DFT results

* pyrite-type GeN2: vdW-DF-cx theoretical widest gap near the Fermi level 2.526 eV, theoretical gap between filled and empty levels 2.526 eV
* barium chromium nitride (Ba5CrN5) [C2/m, no. 12], point defect Cs_Ba (site 2 of 4), 1 of 20 replaced: PBEsol net spin moment of the cell 1 μB, largest spin moment on one atom 0.033 μB
* W2VCN2(11-20) slab [P-6m2, no. 187], film 4.3 angstroms in thickness: MACE-MPA-0 (machine-learned potential) surface energy 2.34 J/m²
* potassium iodate [R3, no. 146], neutral point defect Va_K (12-fold site), periodic cell with 40 atoms: HSE06 theoretical widest gap near the Fermi level 3.897 eV, theoretical gap between filled and empty levels 0.000 eV; vs measured: undoped KIO3 (P1): optical gap 4.02 eV (single crystal, 298 K, optical absorption edge)